With ωB97X-D3(BJ), we obtain for the reactant complex of the gas-phase reaction Si(CH3)2(N(CH3)2)2 + cyclo[NHSiH2NHSiH2] → Si(CH3)2(N(CH3)2)(cyclo[NSiH2NHSiH2]) + HN(CH3)2 (singlet; second reactant: a molecular model of a silazane ring of two Si; surface modeled: silicon nitride) a nitrogen–silicon interatomic distance for the additional bond joining the reactants of 2.49 Å, a Mayer bond order of the additional N–Si bond between the two reactants of 0.20 and a Hirshfeld partial charge summed over the first reactant's atoms of 0.18 e.